Computed values

Compound & Symmetry & System & Functional & Remark & Result \\
\hline
amorphous oxide with a metal composition of In:Ga:Zn = 2:1:2 & - & O atom (of a hydroxyl; neighbours Zn at 2.03 Å (which has 4 O), In at 2.15 Å (6 O), In at 2.29 Å (6 O); H at 1.011 Å; 1.01 Å from the defect) at interstitial H (charge +1; as a hydroxyl; nearest metals In at 2.6 Å, Zn at 2.7 Å, In at 2.7 Å, Ga at 2.7 Å and In at 3.0 Å) & r2SCAN with a full core hole & such values missed their lab check; a learned potential made the glass & chemical shift of the O K absorption edge onset vs. the same atom with the defect absent 2.01 eV; O K-edge NEXAFS centroid shift referenced to the same atom without the defect 1.04 eV \\
β-silicon nitride & - & (Al$_\text{Si}$–V$_\text{N}$) defect complex, on the N site with 3 Si neighbours at a mean 1.73 Å, net spin 0 μB at charge 0 and 1 μB at charge -1 & DD-r2SCAN & such barriers missed their lab check, and real ones can be far lower & Marcus activation energy for electron capture by the defect in charge state 0 0.64 eV; activation barrier for capture of a hole at charge -1, Marcus model 1.88 eV \\
4H-silicon carbide & P6$_3$mc & (Be$_\text{Si}$–F$_\text{C}$) defect complex, 4H polytype, charge 0, spin 1/2, on the hexagonal site of Si and the quasi-cubic site of C, about C1 symmetry, nucleus: Si with 4 C at 1.87 to 1.89 Å, 2.92 Å from the atom with the most spin & r2SCAN on HSE06 geometries & this charge is never the stable one; the isotropic part lacks core polarization & ²⁹Si isotropic hf coupling (A$_{xx}$ + A$_{yy}$ + A$_{zz}$)/3 -44.3 MHz; axial spin-dipolar term b of the ²⁹Si A-tensor (A∥ = a$_{iso}$ + 2b) -2.22 MHz \\
a shorted capacitor of wurtzite GaN (0001) between LaO-ended LaNiO3(001) electrodes & - & 8 cation planes thick, cubic perovskite LaNiO3 strained to fit the film, single domain, at the interface that the polarization points toward & r2SCAN+rVV10 & not checked against measurements; an electrode reconstructed; an interface reacted & number of contacts per unit area between film Ga and electrode O atoms 6.8 per nm²; shortest distance from a film gallium atom to an electrode oxygen atom 1.85 angstrom; average contact length d$_{avg}$ from gallium in the film to oxygen in the electrode 1.86 angstrom; number of contacts per unit area between film Ga and electrode La atoms 20.5 per nm²; shortest distance from a film gallium atom to an electrode lanthanum atom 3.13 angstrom; average contact length d$_{avg}$ from gallium in the film to lanthanum in the electrode 3.64 angstrom \\